When titanium tin oxide (TiSnO$_{3}$) [P6$_{3}$22] is calculated with r2SCAN+rVV10, the crystal density is 4.70 g/cm3, the energy relative to the most stable decomposition products is 27 meV atom⁻¹ and the atomisation energy per atom is 5.97 eV/atom. When thorium iron iodide (Th$_{2}$Fe$_{2}$I) [P6$_{3}$/mmc] is calculated with r²SCAN, the theoretical electronic band gap is 0.00 eV. We ran HSE on In$_{2}$P$_{3}$N$_{7}$ [Cmc2$_{1}$] and found that its theoretical E$_{g}$^dir is 1.32 eV and its theoretical E$_{gap}$ with SO coupling is 1.28 eV. When Cu$_{3}$WAsSe$_{3}$ [R3m] (elements: metals) is calculated with r²SCAN (remark: another defect is cheaper), the lowest E$_{f}$ (antisite pair) is 2.87 eV. We ran r²SCAN on WAl$_{4}$ intermetallic [Cm] and found that its ΔH$_{f}$ is -0.15 eV/atom. When olivine-type CaYGaO$_{4}$ is calculated with r2SCAN+rVV10, the K$_{0}$ is 132 GPa. We ran HSEsol on Cu$_{2}$BeGeTe$_{4}$ [I$\bar{4}$] and found that its ΔH$_{f}$ is -0.27 eV/atom. When HgZn$_{3}$TeSe$_{3}$ [R3m] is calculated with r2SCAN+rVV10, the mean atomic volume is 25.3 A^3/atom. We ran r2SCAN+D4 on LiGeSeS [P$\bar{1}$] and found that its mean atomic volume is 22.2 A^3/atom. When the (210) surface of sodium rhenium oxide (NaReO$_{3}$) [Pm$\bar{3}$m] is calculated with GGA-PBEsol, the surface energy per unit area is 1.27 J/m^2. We ran r²SCAN on Ta36N36H [Pm] (no spin) and found that its mean atomic volume is 11.0 A^3/atom. When NaSrHO [Amm2] is calculated with r²SCAN, the crystal density is 3.31 g/cm3, the energy relative to the most stable decomposition products is 40 meV atom⁻¹ and the atomisation energy per atom is 3.60 eV/atom. When ThZnAsN [R-3m] is calculated with r2SCAN+rVV10, the K$_{0}$ is 109 GPa. When He$_\text{i}$ in iron platinum phosphide (FePtP$_{6}$) [C2/m] is calculated with r²SCAN, the M$_{tot}$(host cell + one He atom) − M$_{tot}$(host cell) is 0.00 μ_B. We ran HSE06+D3 on W$_{3}$S$_{7}$Br$_{4}$ [P2$_{1}$/m] and found that its ΔH$_{f}$ is -0.54 eV/atom. When the (001) surface of CuZr$_{8}$N$_{8}$S$_{5}$ [P2/m] (slab: large) is calculated with the study of adsorption in BEEF-vdW (on RPBE's structures), the BEEF-vdW error estimate for E$_{ads}$(H) is 0.11 eV, the BEEF-vdW uncertainty in the adsorption energy of OH is 0.30 eV and the σ$_{BEEF}$-vdW(ΔE$_{ads}$(H) − ΔE$_{ads}$(OH)) is 0.22 eV.